Calculated properties

crystal	symmetry	system	functional	CBM depth below vacuum [eV]
KNaMoO2F4	P4/nmm	(100) surface, 6.0 Å film	HSE	4.26